{"formula": "IrAl3", "sg": "P6_3/mmc", "case": "(0001) slab, slab thickness = 15.5 Å", "xc": "r²SCAN", "E_surf [J/m^2]": 1.53}
{"formula": "CoV", "sg": "Pm-3m", "case": "(110) slab, slab thickness = 8.1 Å", "xc": "r²SCAN", "remark": "doubtful", "E_surf [J/m^2]": 2.80}
{"formula": "PbSnSe2", "sg": "R-3m", "case": "(11-20) slab, slab thickness = 4.3 Å", "xc": "LDA", "remark": "doubtful: it includes the strain energy of another functional's geometry", "E_surf [J/m^2]": 0.34}
{"formula": "ordered Ta0.5Nb1.5C", "sg": "Pmn2_1", "case": "(100) slab, slab thickness = 7.7 Å", "xc": "HSE06", "remark": "doubtful: it includes the strain energy of another functional's geometry", "E_surf [J/m^2]": 3.51}
{"formula": "Au3Ag8", "sg": "C2/m", "case": "(100) slab, slab thickness = 4.4 Å", "xc": "r²SCAN", "E_surf [J/m^2]": 1.10}
{"formula": "CoNi3Al3", "sg": "Imm2", "case": "(100) surface, 5.3 Å film", "xc": "r2SCAN+rVV10", "remark": "doubtful: it includes the strain energy of another functional's geometry", "E_surf [J/m^2]": 2.23}
{"formula": "VCrFe2", "sg": "F-43m", "case": "(110) slab, slab thickness = 6.0 Å", "xc": "MACE-MPA-0 (machine-learned potential)", "E_surf [J/m^2]": 2.66}
{"formula": "RhPtNiGa", "sg": "F-43m", "case": "(110) slab, slab thickness = 8.4 Å", "xc": "LDA", "remark": "doubtful: it includes the strain energy of another functional's geometry", "E_surf [J/m^2]": 2.00}
{"formula": "Mg4Au2In", "sg": "R-3m", "case": "(10-11) slab, slab thickness = 11.9 Å", "xc": "r²SCAN", "E_surf [J/m^2]": 0.83}
{"formula": "Ru3Rh3Co", "sg": "R3m", "case": "(11-20) slab, slab thickness = 5.3 Å", "xc": "PBEsol", "E_surf [J/m^2]": 3.00}
{"formula": "Pt6Ge3Si", "sg": "Amm2", "case": "(010) surface, 5.2 Å film", "xc": "r2SCAN+SOC", "remark": "doubtful: it includes the strain energy of another functional's geometry", "E_surf [J/m^2]": 1.25}
{"formula": "MgPtAs", "sg": "F-43m", "case": "(110) slab, slab thickness = 6.4 Å", "xc": "vdW-DF3-opt2", "remark": "doubtful: it includes the strain energy of another functional's geometry", "E_surf [J/m^2]": 1.06}